{"formula": "cubic Cr2P", "sg": "Fm-3m", "xc": "OFR2", "mean density of states in a window of roughly ±0.4 eV centred on E_F [states/eV per atom]": 1.093, "spin polarization ratio near the Fermi energy [%]": 59.31, "maximum site-projected spin moment [μ_B]": 1.856}
{"formula": "Mn3IrRhTe8", "sg": "Cm", "case": "at 4 GPa", "xc": "DFT-LDA", "mean density of states in a window of roughly ±0.4 eV centred on E_F [states/eV per atom]": 0.725, "spin polarization ratio near the Fermi energy [%]": -10.61, "maximum site-projected spin moment [μ_B]": 2.833}
{"formula": "monoclinic ordered Cu2Al0.5In0.5S3", "sg": "Cm", "case": "+2% [001] uniaxial strain, lateral dimensions fixed", "xc": "HSE06 hybrid DFT", "mean density of states in a window of roughly ±0.4 eV centred on E_F [states/eV per atom]": 0.421, "strain energy [meV/atom]": 2.679, "uniaxial stress (tension positive) [GPa]": 2.213}
{"formula": "monoclinic Cu5V4O12", "sg": "C2/c", "xc": "r2SCAN meta-GGA", "remark": "doubtful", "mean density of states in a window of roughly ±0.4 eV centred on E_F [states/eV per atom]": 0.334, "spin polarization ratio near the Fermi energy [%]": -19.97}
{"formula": "monoclinic WTaS5", "sg": "C2/c", "xc": "r2SCAN meta-GGA", "mean density of states in a window of roughly ±0.4 eV centred on E_F [states/eV per atom]": 0.494}
{"formula": "orthorhombic Hg2AgMgTe4", "sg": "Ama2", "xc": "r2SCAN meta-GGA", "mean density of states in a window of roughly ±0.4 eV centred on E_F [states/eV per atom]": 0.459, "shear modulus (VRH average) [GPa]": 9.51, "Hill-averaged Young's modulus [GPa]": 26.46, "ν_VRH": 0.390, "polycrystalline longitudinal elastic wave velocity v_l [km s⁻¹]": 2.877, "S-wave velocity of the polycrystalline material [km s⁻¹]": 1.220}
{"formula": "Ti2Ta2Se7Te", "sg": "Pm", "case": "-1% biaxial strain in the (001) plane", "xc": "DFT-LDA", "mean density of states in a window of roughly ±0.4 eV centred on E_F [states/eV per atom]": 0.464}
{"formula": "mu-Mo6Fe7", "xc": "DFT (PBEsol)", "remark": "doubtful", "mean density of states in a window of roughly ±0.4 eV centred on E_F [states/eV per atom]": 1.190, "spin polarization ratio near the Fermi energy [%]": -6.81, "maximum site-projected spin moment [μ_B]": 1.159}
{"formula": "Ba5Mn5O13", "sg": "P4/m", "xc": "v2-sregTM", "mean density of states in a window of roughly ±0.4 eV centred on E_F [states/eV per atom]": 0.108, "spin polarization ratio near the Fermi energy [%]": 99.55, "maximum site-projected spin moment [μ_B]": 3.500}
{"formula": "tetragonal Cr5Nb3C4", "sg": "P4mm", "case": "ferromagnetic (110) planes stacked antiferromagnetically", "xc": "r2SCAN meta-GGA", "mean density of states in a window of roughly ±0.4 eV centred on E_F [states/eV per atom]": 0.479, "maximum site-projected spin moment [μ_B]": 2.225}
{"formula": "orthorhombic Cu3Pt6WMo2", "sg": "Cmmm", "xc": "MS0", "mean density of states in a window of roughly ±0.4 eV centred on E_F [states/eV per atom]": 0.514}
{"formula": "Al2CuO4 spinel", "case": "uniaxial strain ε = +1% along [001]", "xc": "TPSS", "mean density of states in a window of roughly ±0.4 eV centred on E_F [states/eV per atom]": 0.435, "spin polarization ratio near the Fermi energy [%]": -85.21, "maximum site-projected spin moment [μ_B]": 0.652}
{"formula": "monoclinic W3TaS5Se3", "sg": "Cm", "xc": "vdW-DF-cx", "mean density of states in a window of roughly ±0.4 eV centred on E_F [states/eV per atom]": 0.259}
{"formula": "rhombohedral Ti3TaSi4C8", "sg": "R3m", "xc": "DFT (PBEsol)", "mean density of states in a window of roughly ±0.4 eV centred on E_F [states/eV per atom]": 0.177}
{"formula": "monoclinic ordered Ta0.25Nb0.75P", "sg": "P2_1/m", "case": "under 3 GPa pressure", "xc": "DFT (PBEsol)", "mean density of states in a window of roughly ±0.4 eV centred on E_F [states/eV per atom]": 0.573}
{"formula": "Hf4CN3", "sg": "C2/c", "case": "+1.5% shear strain between [010] and [100]", "xc": "r2SCAN meta-GGA", "mean density of states in a window of roughly ±0.4 eV centred on E_F [states/eV per atom]": 0.255, "strain energy [meV/atom]": 1.481, "shear component of the stress tensor [GPa]": 2.710}
{"formula": "orthorhombic WAs", "sg": "Cmcm", "case": "+3% (001) biaxial strain, out-of-plane dimension fixed", "xc": "DFT (PBEsol)", "mean density of states in a window of roughly ±0.4 eV centred on E_F [states/eV per atom]": 0.599, "strain energy [meV/atom]": 38.40, "mean in-plane stress σ_∥ (positive = tensile) [GPa]": 12.17}
{"formula": "orthorhombic Au2Cr", "sg": "Pnma", "case": "under 3 GPa pressure", "xc": "TASK", "mean density of states in a window of roughly ±0.4 eV centred on E_F [states/eV per atom]": 0.399, "maximum site-projected spin moment [μ_B]": 4.009}
{"formula": "Hf6CuAuAl4", "sg": "I4/mmm", "xc": "TASK", "mean density of states in a window of roughly ±0.4 eV centred on E_F [states/eV per atom]": 0.604}
{"formula": "orthorhombic Ni5Co4Cu3", "sg": "Pmm2", "xc": "r2SCAN meta-GGA", "mean density of states in a window of roughly ±0.4 eV centred on E_F [states/eV per atom]": 0.924, "spin polarization ratio near the Fermi energy [%]": -68.68, "maximum site-projected spin moment [μ_B]": 2.010}
{"formula": "orthorhombic SnNiLa2", "sg": "Pnma", "xc": "r2SCAN meta-GGA", "mean density of states in a window of roughly ±0.4 eV centred on E_F [states/eV per atom]": 0.701, "shear modulus (VRH average) [GPa]": 24.10, "Hill-averaged Young's modulus [GPa]": 62.93, "ν_VRH": 0.306, "polycrystalline longitudinal elastic wave velocity v_l [km s⁻¹]": 3.581, "S-wave velocity of the polycrystalline material [km s⁻¹]": 1.894}
{"formula": "trigonal Mg4BC", "sg": "P-3m1", "case": "P-3m1 atomic arrangement with 100% mixed pairs", "xc": "r2SCAN+D3(BJ)", "mean density of states in a window of roughly ±0.4 eV centred on E_F [states/eV per atom]": 0.274}
{"formula": "tetragonal V3O", "sg": "I-42m", "xc": "r2SCAN+D3(BJ)-ATM", "mean density of states in a window of roughly ±0.4 eV centred on E_F [states/eV per atom]": 0.715}
{"formula": "Cu4NiSi2S7", "sg": "C2", "case": "at 6 GPa", "xc": "DFT (PBEsol)", "mean density of states in a window of roughly ±0.4 eV centred on E_F [states/eV per atom]": 0.441, "spin polarization ratio near the Fermi energy [%]": -11.15, "maximum site-projected spin moment [μ_B]": 0.488}